{"compound": "PdZrMoSe6", "space_group": "Cm", "method": "rVV10", "ΔHf [eV atom⁻¹]": -0.6}
{"compound": "YSc4In2N7", "space_group": "C2/m", "method": "r2SCAN+SOC", "ΔHf [eV atom⁻¹]": -1.5}
{"compound": "IrRhCoNi", "space_group": "R3m", "method": "hybrid DFT (HSE06)", "remark": "doubtful: it includes the strain energy of another functional's geometry", "ΔHf [eV atom⁻¹]": 0.0}
{"compound": "Cr23C6", "space_group": "Fm-3m", "expt.": "formation enthalpy = -327 kJ/mol (298 K)", "method": "DFT-LDA", "remark": "doubtful: it includes the strain energy of another functional's geometry", "ΔHf [eV atom⁻¹]": -0.1}
{"compound": "CsLu2Br7", "space_group": "Cmmm", "method": "hybrid DFT (HSE06)", "ΔHf [eV atom⁻¹]": -2.0}
{"compound": "NiSnSb", "space_group": "Pmn2_1", "method": "r2SCAN+rVV10", "ΔHf [eV atom⁻¹]": -0.2}
{"compound": "IrCo10Ni3", "space_group": "P3m1", "method": "DFT (PBEsol)", "ΔHf [eV atom⁻¹]": 0.0}
{"compound": "RuP3", "space_group": "P-1", "method": "DFT (PBEsol)", "ΔHf [eV atom⁻¹]": -0.6}
{"compound": "KScTe4", "space_group": "P4/nbm", "method": "hybrid DFT (HSE06)", "ΔHf [eV atom⁻¹]": -1.0}
{"compound": "BaSrCa2Te8", "space_group": "P422", "method": "DFT (r2SCAN)", "ΔHf [eV atom⁻¹]": -1.3}
{"compound": "Ac4Cd4As3PO4", "space_group": "I4mm", "method": "SevenNet-0 (machine-learned potential)", "ΔHf [eV atom⁻¹]": -1.8}
{"compound": "Sb4S3SeTe2", "space_group": "R3m", "method": "rVV10", "ΔHf [eV atom⁻¹]": -0.2}
{"compound": "HfTi3Mn2", "space_group": "P4/mmm", "method": "DFT (r2SCAN)", "ΔHf [eV atom⁻¹]": 0.0}
{"compound": "ZrTaCo3Ni", "space_group": "R3m", "method": "DFT (r2SCAN)", "remark": "doubtful", "ΔHf [eV atom⁻¹]": -0.2}
{"compound": "BaCa3La2Nb2O12", "space_group": "Pm", "method": "hybrid DFT (HSE06)", "ΔHf [eV atom⁻¹]": -3.1}
{"compound": "Sr4Pd3AuZn4", "space_group": "Pm", "method": "DFT (r2SCAN)", "ΔHf [eV atom⁻¹]": -0.6}
{"compound": "GaAl2P2Sb", "space_group": "Cm", "method": "DFT (PBEsol)", "ΔHf [eV atom⁻¹]": -0.3}
{"compound": "TiNbVIr", "space_group": "F-43m", "method": "hybrid DFT (HSE06)", "remark": "doubtful: it includes the strain energy of another functional's geometry", "ΔHf [eV atom⁻¹]": -0.5}
{"compound": "CuGeP2", "space_group": "I-42d", "method": "DFT (PBEsol)", "ΔHf [eV atom⁻¹]": -0.1}
{"compound": "Ce4S5O3", "space_group": "P-43m", "method": "hybrid DFT (HSE06)", "ΔHf [eV atom⁻¹]": -2.2}
{"compound": "SrSiV2O8", "space_group": "P-3", "method": "DFT (PBEsol)", "ΔHf [eV atom⁻¹]": -2.7}
{"compound": "MnPtFe10", "space_group": "P1", "method": "DFT (r2SCAN)", "remark": "doubtful: it includes the strain energy of another functional's geometry", "ΔHf [eV atom⁻¹]": 0.4}
{"compound": "InSb3SeSTe4", "space_group": "Pm", "method": "r2SCAN+D3(BJ)", "ΔHf [eV atom⁻¹]": -0.2}
{"compound": "Bi3SbSi6S18", "space_group": "P3", "method": "DFT-LDA", "remark": "doubtful: it includes the strain energy of another functional's geometry", "ΔHf [eV atom⁻¹]": -0.5}
{"compound": "TaV5C6", "space_group": "C2/m", "method": "MS1", "remark": "doubtful: it includes the strain energy of another functional's geometry", "ΔHf [eV atom⁻¹]": -0.4}
{"compound": "ScZr4Ru5", "space_group": "P4/mmm", "method": "PET-MAD-S 1.6 (machine-learned potential)", "ΔHf [eV atom⁻¹]": -0.7}
{"compound": "CoGa2", "space_group": "I4/mmm", "method": "WC", "remark": "doubtful: it includes the strain energy of another functional's geometry", "ΔHf [eV atom⁻¹]": -0.2}
{"compound": "Au2AgSn4", "space_group": "R-3m", "method": "hybrid DFT (HSE06)", "remark": "doubtful: it includes the strain energy of another functional's geometry", "ΔHf [eV atom⁻¹]": -0.1}
{"compound": "PtTeSe4", "space_group": "C2/m", "method": "rVV10", "ΔHf [eV atom⁻¹]": -0.1}
{"compound": "Ti3In3Al2", "space_group": "P-62m", "method": "PET-OMat-S (machine-learned potential)", "ΔHf [eV atom⁻¹]": -0.2}
{"compound": "Cd3Zn2SeTe4", "space_group": "Imm2", "method": "PET-MAD-S 1.6 (machine-learned potential)", "ΔHf [eV atom⁻¹]": -0.6}
{"compound": "Zr5IrGa2", "space_group": "I4/mmm", "method": "r2SCAN+rVV10", "remark": "doubtful: it includes the strain energy of another functional's geometry", "ΔHf [eV atom⁻¹]": -0.5}